Computed values

Formula; Case; Method; Remark; Result
the reaction CH3CH(CH3)OH* → CH3C(CH3)OH* + H* on Ru(0001) precovered with 1.3 hfac per nm²; 1.59 nm² cell, hfac: hexafluoroacetylacetonate; rev-vdW-DF2; "this method missed its lab check on clean surfaces' barriers; any barrier to entering the layer is left out"; Ea,app (from the gas-phase reactant) -0.48 eV
the reaction Mo(CH2CHCH2)Cp(CO)2* → Mo(CH2CHCH2)(CO)2* + (Cp)* on Mo(321) precovered with 10.8 H per nm²; 1.67 nm² cell; RPBE//rev-vdW-DF2; the barrier may be too high, as the path starts above the reactants' lowest state; Ea,app (from the gas-phase reactant) 1.03 eV
the reaction HCHO* → HCO* + H* on Rh(111) precovered with 1.9 (MeCp) per nm²; 1.57 nm² cell; r2SCAN+rVV10//rev-vdW-DF2; "the same calculation in rev-vdW-DF2 missed its lab check on clean surfaces' barriers; any barrier to entering the layer is left out; the slab's lower magnetic state isn't used"; Ea,app (from the gas-phase reactant) -1.31 eV
the reaction Ir(acac)(CO)2* → Ir(CH3C(O)CC(CH3)O)(CO)2* + H* on Ir(211) precovered with 4.4 Al per nm²; 1.82 nm² cell, acac: acetylacetonate; RPBE//rev-vdW-DF2; only an estimate, as no saddle converged; "Ea,app (from the gas-phase reactant) -0.82 eV; change in apparent activation energy relative to the clean surface, both measured from the gas phase 0.22 eV"